DFT results

transition-state theory on optB88-vdW//r2SCAN+rVV10 predicts that methoxo(methyl)bis(methylcyclopentadienyl)hafnium adsorbed on a full inhibitor layer of bis(dimethylamino)dimethylsilane (bound by SiMe2(NMe2)2 + H* → SiC4H12N* + C2H7N; 1.7 per nm²), less one molecule per cell, on non-crystalline HfO₂ with 6.7 surface OH groups per square nanometer (1.19 nm² cell, gas at 10 Pa) (remark: not checked against measurements; one patch of a glass that a learned potential made; with estimated vibrations) has a log₁₀ of the equilibrium fractional surface coverage of the undissociated molecule at 250 °C, reactions excluded of -0.1.